Calculated properties

orthorhombic AsCuGa2Se2 (Cmc21) / MACE-MPA-0 (machine-learned potential) (remark: without LO-TO splitting) / highest-frequency Γ mode without LO–TO splitting 237 cm^-1
monoclinic Se5SiY5 (C2/m) / PBEsol (remark: without LO-TO splitting) / highest-frequency Γ mode without LO–TO splitting 316 cm^-1
rhombohedral Ag6Pd7 (R-3m) / EAM (force field) (remark: without LO-TO splitting) / highest-frequency Γ mode without LO–TO splitting 277 cm^-1
monoclinic HfS6TiZr (Cm) / rVV10 (remark: without LO-TO splitting) / highest-frequency Γ mode without LO–TO splitting 334 cm^-1
hexagonal Al3CuSi2Y3 (P-62m) / PET-OMAD-S (machine-learned potential) (remark: without LO-TO splitting) / highest-frequency Γ mode without LO–TO splitting 310 cm^-1
tetragonal Bi2Ti4V (I4/mcm) / MACE-MPA-0 (machine-learned potential) (remark: without LO-TO splitting) / highest-frequency Γ mode without LO–TO splitting 233 cm^-1
Cs3ReO4 (I-42m) / MACE-MPA-0 (machine-learned potential) (remark: without LO-TO splitting) / highest-frequency Γ mode without LO–TO splitting 785 cm^-1
Co3PdNi (Cmcm) / SevenNet-0 (machine-learned potential) (remark: without LO-TO splitting) / highest-frequency Γ mode without LO–TO splitting 257 cm^-1
tetragonal Ta2W3 (P4/mmm) / EAM (force field) (remark: without LO-TO splitting) / highest-frequency Γ mode without LO–TO splitting 182 cm^-1
trigonal NTaV (P3m1) / PBEsol (remark: without LO-TO splitting) / highest-frequency Γ mode without LO–TO splitting 590 cm^-1
orthorhombic NbPSc (Pnma) / PET-OMat-S (machine-learned potential) (remark: without LO-TO splitting) / highest-frequency Γ mode without LO–TO splitting 372 cm^-1
In4AlAs2Sb3 (Imm2) / PET-MAD-S 1.6 (machine-learned potential) (remark: without LO-TO splitting) / highest-frequency Γ mode without LO–TO splitting 321 cm^-1
tetragonal CdPb4S5 (I4/m) / PBEsol (remark: without LO-TO splitting) / highest-frequency Γ mode without LO–TO splitting 227 cm^-1
Mg3Y2Sc (P4/mmm) / PET-OMAD-S (machine-learned potential) (remark: without LO-TO splitting) / highest-frequency Γ mode without LO–TO splitting 238 cm^-1
BiIn3Te6 (P21/m) / rVV10 (remark: without LO-TO splitting) / highest-frequency Γ mode without LO–TO splitting 170 cm^-1
Ge9C (R3m) / PBEsol (remark: without LO-TO splitting) / highest-frequency Γ mode without LO–TO splitting 620 cm^-1
rhombohedral CuIn4Pd2 (R-3m) / PBEsol (remark: without LO-TO splitting) / highest-frequency Γ mode without LO–TO splitting 214 cm^-1
orthorhombic Mg8Pd2Sn3 (Cmmm) / PBEsol (remark: without LO-TO splitting) / highest-frequency Γ mode without LO–TO splitting 317 cm^-1
VHf3NbC5 (Imm2) / PBEsol (remark: without LO-TO splitting) / highest-frequency Γ mode without LO–TO splitting 694 cm^-1
hexagonal MgNSc2 (P63/mmc) / PET-OMat-S (machine-learned potential) (remark: without LO-TO splitting) / highest-frequency Γ mode without LO–TO splitting 464 cm^-1
monoclinic NO3Sc3 (P21/m) / MACE-MPA-0 (machine-learned potential) (remark: without LO-TO splitting) / highest-frequency Γ mode without LO–TO splitting 611 cm^-1
tetragonal MgNiSc2 (P4/mmm) / PET-OMat-S (machine-learned potential) (remark: without LO-TO splitting) / highest-frequency Γ mode without LO–TO splitting 238 cm^-1
rhombohedral ordered Sr0.5Ca0.5Sn3 (R-3m) / PET-MAD-S 1.6 (machine-learned potential) (remark: without LO-TO splitting) / highest-frequency Γ mode without LO–TO splitting 155 cm^-1
monoclinic MgO4Ru (P2/c) / PBEsol (remark: without LO-TO splitting) / highest-frequency Γ mode without LO–TO splitting 794 cm^-1